DFT results

We ran PBEsol on r2SCAN geometries on an interstitial metal atom, Sr, in organosilicate low-k dielectric (SiCOH) with [CH3]/[Si] = 2/3 (charge +2, Fermi level at the gap centre, ⟨lowest-energy site⟩ averaged over the simulation cells) (remark: not checked against measurements; the glass is a bond-switching model) and found that its solution energy relative to bulk Sr is -1.21 eV and its solution energy relative to a free strontium atom is -3.02 eV. We ran RPBE on H2S adsorbed on bare Rh(111) (coverage 1.01 per nm², reacted: split into S (on Rh) and 2 × H (on Rh), 2 S-H bonds opened) (remark: the same calculation in r2SCAN+rVV10 missed its lab check; other products may be lower) and found that its reaction energy for chemisorption from the gas, with reaction at the surface (negative = exothermic) is -2.59 eV. When OH on clean Ta(110) (associative (non-dissociative) adsorption at 0.81 nm⁻²) is calculated with r2SCAN+rVV10 (remark: this method missed its lab check; at best metastable, as a reacted form is lower in r2SCAN+rVV10), the electronic adsorption energy ΔE_ads, exothermic negative is -5.30 eV. We ran HSE06 + Boltzmann transport with a constant mean free path on CaCd2 (Imma) (r2SCAN structure, axes a < b < c) (remark: the same calculation in r2SCAN missed its lab check; a component's sign depends on the scattering that is assumed) and found that its ordinary low-field Hall coefficient R_H for B ∥ a at 295 K (negative for electrons) is 0.694 ×10⁻¹⁰ m³/C, its initial slope dρ_H/dB of the ordinary Hall resistivity for B ∥ b at 295 K (negative if electron-like) is 0.268 ×10⁻¹⁰ m³/C, its ordinary weak-field Hall coefficient at 295 K with the field along the c axis (negative for electron-like carriers) is -0.406 ×10⁻¹⁰ m³/C and its directionally averaged low-field Hall coefficient R_0 at T = 295 K is 0.185 ×10⁻¹⁰ m³/C. When a Ge-for-Al substitution in AlN (spin magnetic moments of 1 and 0 μB in charge states 0 and -1, respectively) is calculated with HISS + one-dimensional multiphonon theory with HSE06 coupling (remark: one charge is never the lowest (negative U); one vibration describes it poorly; near or past the s-wave limit, so it only shows fast capture; depends on where the coupling is taken; such values missed their lab check badly, and real capture can be far faster), the direct multiphonon-emission cross section for conduction-band electron capture at 300 K, q = 0 is 2e-13 cm². We ran rev-vdW-DF2 on trilayer MoS2/MoS2/WS2 (AbA/CaC/AbA, bottom layer first) (site order bottom to top, uppercase = anion, coherently strained layers) (remark: not checked against measurements) and found that its cell parameter a is 3.166 angstrom, its per-interface interlayer cohesive energy is 22.56 meV/Å², its potential step (top vacuum minus bottom vacuum) is 37.8 mV and its out-of-plane dipole moment per unit area P_2D (positive upward) is 0.335 pC/m. We ran r2SCAN+rVV10 on the reaction C6H11* + H2 → C6H12 + H* at a full inhibitor layer of 3-hexyne (bound by hexyne + H* → C6H11*; 2.8 per nm²) on Cu2O(100) surface bearing 5.6 bridging OH groups per nm², representing the native oxide of copper (simulation cell cross-section 1.43 nm²) (remark: this method missed its lab check on layers' densities and losses; a spin crossing wasn't calculated) and found that its transition-state energy relative to the adsorbed state is 1.89 eV and its E_TS relative to the separated reactants is 1.84 eV. We ran DD-RSH-CAM on a Ru-for-Cd substitution in cadmoselite (CdSe) (remark: spin-orbit coupling matters here, and is left out; less sure for a partly filled d or f shell; a charge may not be stable) and found that its ε(+2/+1) − E_v is 0.18 eV and its E_c − ε(+2/+1) is 1.92 eV.